DFT results

Task: estimate the VASP (PBE) with frozen cores result for W-6Os (ε_glide = −1%, ε_normal = +1%) (remark: counted from the easy core).
Answer: hard-core energy 134 meV per b